Computed values

Hg$_{4}$Ni (Im$\bar{3}$m) / BEEF-vdW / electronic DOS in a window of about ±0.4 eV centered on the Fermi energy: 0.299 states/eV per atom
Al$_{6}$Au$_{3}$Co (P3m1), neutral Au monovacancy (next to 8 Al and 3 Au), 40-atom cell / HISS / electronic DOS in a window of about ±0.4 eV centered on the Fermi energy: 0.173 states/eV per atom
GaNiF$_{6}$ (R$\bar{3}$) / PBEsol / electronic DOS in a window of about ±0.4 eV centered on the Fermi energy: 0.360 states/eV per atom / spin polarization near the Fermi level: 76.70 % / largest single-site spin moment (m$_{max}$): 0.803 μ_B
Ni$_{6}$Pd$_{2}$PtCa$_{3}$ (C2/m), Ag on the Ni site, 1 in 18 / HSE06 / electronic DOS in a window of about ±0.4 eV centered on the Fermi energy: 0.276 states/eV per atom / spin polarization near the Fermi level: -22.15 % / total spin magnetic moment of the cell: 9.571 μ_B / largest single-site spin moment (m$_{max}$): 0.796 μ_B
Sn$_{2}$LaMg (I$\bar{4}$2m), Y on the La site (12-fold site), 1 in 8 / HISS / electronic DOS in a window of about ±0.4 eV centered on the Fermi energy: 0.198 states/eV per atom
Sn$_{4}$In$_{3}$AgBa$_{2}$ (P$\bar{4}$m2), neutral antisite Ag on the In sublattice (5-fold site), 30-atom cell / HSE06 / electronic DOS in a window of about ±0.4 eV centered on the Fermi energy: 0.292 states/eV per atom
Cu$_{10}$RhIn (Cm) / WC / electronic DOS in a window of about ±0.4 eV centered on the Fermi energy: 0.359 states/eV per atom
YLa$_{6}$S$_{8}$ (I4/mmm), neutral S monovacancy (5-fold site), 30-atom cell / HSE06 / electronic DOS in a window of about ±0.4 eV centered on the Fermi energy: 0.367 states/eV per atom
Ni$_{5}$Pd (P$\bar{3}$m1), Pt on the Ni site (site 3 of 3), 20% Pt / HISS / electronic DOS in a window of about ±0.4 eV centered on the Fermi energy: 0.320 states/eV per atom / spin polarization near the Fermi level: -25.50 % / total spin magnetic moment of the cell: 4.987 μ_B / largest single-site spin moment (m$_{max}$): 1.327 μ_B
Zn$_{3}$Au$_{4}$Ti (P4/mmm), neutral Au monovacancy, 32-atom cell / optB86b-vdW / electronic DOS in a window of about ±0.4 eV centered on the Fermi energy: 0.531 states/eV per atom
ZnCu$_{6}$Ni (P4/mmm), neutral H in an interstitial position, 32-atom cell / PBEsol / electronic DOS in a window of about ±0.4 eV centered on the Fermi energy: 0.346 states/eV per atom
pentamolybdenum trisilicide (C2/c), Zr on the Mo site (6-fold site), 1 in 20 / r2SCAN / electronic DOS in a window of about ±0.4 eV centered on the Fermi energy: 0.596 states/eV per atom
Nb$_{2}$FeBa$_{3}$O$_{9}$ (P$\bar{3}$m1), Mo on the Nb site, 1 in 6 / PBEsol (remark: doubtful) / electronic DOS in a window of about ±0.4 eV centered on the Fermi energy: 0.177 states/eV per atom / spin polarization near the Fermi level: -89.34 % / total spin magnetic moment of the cell: 11 μ_B / largest single-site spin moment (m$_{max}$): 3.535 μ_B
Ca3Al2Si2 (C2/m), Ge substituting for Al, 1 in 10 / HSE06 / electronic DOS in a window of about ±0.4 eV centered on the Fermi energy: 0.241 states/eV per atom
Ag6GaAl (P4/mmm) / vdW-DF-cx / electronic DOS in a window of about ±0.4 eV centered on the Fermi energy: 0.292 states/eV per atom
In2GaTe3 (P-3m1) / LDA (remark: doubtful) / electronic DOS in a window of about ±0.4 eV centered on the Fermi energy: 0.447 states/eV per atom
Co$_{2}$FeS$_{4}$ (I4$_{1}$/amd) / LDA / electronic DOS in a window of about ±0.4 eV centered on the Fermi energy: 0.738 states/eV per atom
Chevrel-phase BiMo$_{6}$Se$_{8}$, Br on the Se site (4-fold site), 1 in 16 / r2SCAN (remark: doubtful: the cells may differ in a second way, such as a distortion that only some of them made, so their differences needn't come from the stated change) / electronic DOS in a window of about ±0.4 eV centered on the Fermi energy: 0.312 states/eV per atom
Ni$_{4}$Zr$_{2}$HfGe$_{2}$Si$_{2}$ (Immm) / HSE06 / electronic DOS in a window of about ±0.4 eV centered on the Fermi energy: 0.276 states/eV per atom / enthalpy of mixing ΔH$_{mix}$ from the Immm end members Zr$_{3}$Ni$_{4}$Ge$_{2}$Si$_{2}$ and Hf$_{3}$Ni$_{4}$Ge$_{2}$Si$_{2}$: 13.19 meV/atom
CoFe$_{6}$Ge (P4/mmm), neutral antisite Ge on the Co sublattice, 32-atom cell / PBEsol / electronic DOS in a window of about ±0.4 eV centered on the Fermi energy: 0.881 states/eV per atom / spin polarization near the Fermi level: -18.17 % / total spin magnetic moment of the cell: 54.9 μ_B / largest single-site spin moment (m$_{max}$): 2.450 μ_B
GaIn$_{4}$Mg$_{5}$ (P4/mmm), neutral Mg monovacancy (site 3 of 3), 40-atom cell / PBEsol / electronic DOS in a window of about ±0.4 eV centered on the Fermi energy: 0.391 states/eV per atom
Al$_{3}$RhRu$_{2}$ (P4/mmm) / WC / electronic DOS in a window of about ±0.4 eV centered on the Fermi energy: 0.576 states/eV per atom
InZn$_{4}$Pt$_{3}$La$_{2}$ (P$\bar{4}$m2), neutral antisite In on the Zn sublattice (site 2 of 3), 30-atom cell / r2SCAN / electronic DOS in a window of about ±0.4 eV centered on the Fermi energy: 0.535 states/eV per atom
RhCrTa$_{4}$ (P2/m) / AM05 / electronic DOS in a window of about ±0.4 eV centered on the Fermi energy: 0.672 states/eV per atom
Pt9CuZn2 (P4/mmm) / r2SCAN / electronic DOS in a window of about ±0.4 eV centered on the Fermi energy: 0.735 states/eV per atom
Co$_{8}$NiFeMn$_{10}$ (I4/mmm) / PBEsol / electronic DOS in a window of about ±0.4 eV centered on the Fermi energy: 0.936 states/eV per atom / spin polarization near the Fermi level: 63.81 % / largest single-site spin moment (m$_{max}$): 2.786 μ_B / enthalpy of mixing ΔH$_{mix}$ from the P4/mmm end members Mn$_{5}$FeCo$_{4}$ and Mn$_{5}$NiCo$_{4}$: 5.733 meV/atom
AlCuRh$_{2}$ (P4/mmm), neutral antisite Cu on the Al sublattice, 32-atom cell / BEEF-vdW / electronic DOS in a window of about ±0.4 eV centered on the Fermi energy: 0.910 states/eV per atom
Ti2Ru3RhAl2 (Pmm2), neutral Ru vacancy (next to 2 Al and 6 Ti), 32-atom cell / r2SCAN+rVV10 / electronic DOS in a window of about ±0.4 eV centered on the Fermi energy: 0.376 states/eV per atom
In$_{3}$La$_{5}$O (Fmmm), Fe on the In site (9-fold site), 1 in 12 / r2SCAN / electronic DOS in a window of about ±0.4 eV centered on the Fermi energy: 0.836 states/eV per atom
Sb$_{4}$AsTe$_{7}$ (P$\bar{3}$m1), Ge on the As site, 1 in 4 / BEEF-vdW (remark: doubtful) / electronic DOS in a window of about ±0.4 eV centered on the Fermi energy: 0.332 states/eV per atom
Zn$_{3}$AuCaSr (Cm) / LDA / electronic DOS in a window of about ±0.4 eV centered on the Fermi energy: 0.580 states/eV per atom
Fe8Co5Ni3 (P4mm) / HSE06 / electronic DOS in a window of about ±0.4 eV centered on the Fermi energy: 0.275 states/eV per atom / spin polarization near the Fermi level: -15.69 % / largest single-site spin moment (m$_{max}$): 3.434 μ_B